Computed values

| Formula | Case | Theory | Remark | Total electron-impact ionization cross section at 12 eV [Å²] | Total electron-impact ionization cross section at 15 eV [Å²] | Total electron-impact ionization cross section at 20 eV [Å²] | Total electron-impact ionization cross section at 30 eV [Å²] | Total electron-impact ionization cross section at 50 eV [Å²] | Total electron-impact ionization cross section at 70 eV [Å²] |
|---|---|---|---|---|---|---|---|---|---|
| gaseous InCl3(OMe2) | name: trichloro(dimethyl ether)indium | binary-encounter-Bethe (BEB) theory on Hartree-Fock orbitals with an ωB97M-V threshold | not checked against measurements | 0.283 | 2.37 | 6.64 | 12.7 | 18.1 | 19.4 |